According to r2SCAN, the MoCaO₄(101) surface (I4₁/amd, tetragonal) has a surface energy of 0.54 J/m2. At the HSE06 level, ZnGe2O5 (P21/c) shows a calculated least direct gap of 3.42 eV and a calculated band gap with spin-orbit coupling of 3.13 eV. At the r2SCAN level, InAlCl4 (Pnma) shows a density of 2.64 g/cm³, an energy above competing phases of -50 meV/atom and a cohesive energy of 3.43 eV/atom. According to r2SCAN, Mn₃Li₅N₃ (P6̄2m, hexagonal) has a volume of 11.7 Å³/atom. At the r2SCAN level, GaNaSe₂ (I4̄2d, tetragonal) shows a shear modulus of 10 GPa and a Young's modulus of 26 GPa. According to r2SCAN, ZnCo₄Fe₃ (I4₁/amd, tetragonal) has a volume of 11.4 Å³/atom. At the r2SCAN+U level, Mo₂IrScO₈ (C2/m, monoclinic) shows a largest atomic moment of 0.62 μB, a magnetisation of 0.00 T and a lead of parallel spins over the best other order of -6 meV per magnetic atom. According to r2SCAN+D4, Hf₃Lu₈Se₁₈ (Cm, monoclinic) has a net moment of 0.00 μB/atom. According to rev-vdW-DF2, Pt2Br3F5 (P2/c) has a calculated band gap of 0.98 eV. According to r2SCAN, the (100) surface of KSiON (P212121) has a surface energy of 0.87 J/m2. At the band alignment in G0W0 (on r2SCAN's bands) level, the Tc₃ReTl₂O₁₆(100) surface (P1̄, triclinic) shows an ionisation energy by G0W0 at the most stable face of 9.64 eV and an electron affinity by G0W0 of 5.64 eV. At the r2SCAN level, Nb2OsAl3 (P63/mmc) shows an energy of formation of -0.51 eV/atom. At the r2SCAN level, Tl2Pd2O7 (Fd-3m) shows a shear modulus of 88.8 GPa and a Young's modulus of 231 GPa. At the r2SCAN level, ThMnNi4 (F-43m) shows a density of 10.13 g/cm³, an energy above competing phases of 34 meV/atom, a cohesive energy of 4.95 eV/atom and a states at Fermi level of 0.38 per eV per atom. According to r2SCAN+U, TiV₂O₆H₂ (Pnma, orthorhombic) has a shear modulus of 60 GPa and a Young's modulus of 153 GPa. According to r2SCAN, GaMoSi (Fdd2, orthorhombic) has a shear modulus of 118 GPa and a Young's modulus of 293 GPa. At the DD-RSH-CAM level, Y2O2(CO3) (C2/c) shows a calculated band gap by DD-RSH-CAM of 7.89 eV. At the r2SCAN+rVV10 level, ScRbI₃ (P6₃/mmc, hexagonal) shows a volume of 38.8 Å³/atom. According to HSE06, UO₅Se (P2₁/m, monoclinic) has a calculated band gap of 4.13 eV. At the HSEsol level, PtSr₃O₄ (Pmma, orthorhombic) shows a calculated band gap of 2.33 eV. According to r2SCAN, Os2TaIn (Fm-3m) has a calculated band gap of 0.00 eV. According to GW (G0W0 from r2SCAN), BeZnS₂ (I4̄2d, tetragonal) (start: r²SCAN) has a calculated band gap of 4.72 eV. According to r2SCAN, Ti₃SrO₇ (P2₁/m, monoclinic) has a depth of the self-trapped hole's level of 1.77 eV and a hole self-trapping energy of 0.61 eV. At the r2SCAN level, CuPt₂Co (R3̄m, rhombohedral) shows a largest atomic moment of 2.12 μB, a magnetisation of 0.52 T, a size of the spin polarisation at Fermi level of 52 % and a lead of parallel spins over the best other order of 23 meV per magnetic atom. According to r2SCAN+rVV10, CdBe3S4 (P21) has a volume of 16.5 Å³/atom. At the r2SCAN level, Hf₃CTe (Cmcm, orthorhombic) shows a shear modulus of 78 GPa and a Young's modulus of 198 GPa. According to r2SCAN, the Al₃CuPN₅(130) surface (C222₁, orthorhombic) (remark: may be polar) has a surface energy of 2.41 J/m2. At the r2SCAN+U level, AlFeLi₂O₄ (Pc, monoclinic) shows a calculated least direct gap of 3.63 eV. According to r2SCAN, Ni₈La₁₆O₃₃ (I4̄, tetragonal) has a net moment of 0.00 μB/atom. At the HSE06 level, Zn₁₅PbSr₈O₂₄ (Pmm2, orthorhombic) shows a volume of 12.8 Å³/atom. At the r2SCAN level, Pt2B (P63/mmc) shows an energy of formation of -0.19 eV/atom. At the r2SCAN+rVV10 level, Rb4BeNb2Te8 (P-1) shows a bulk modulus of 14 GPa.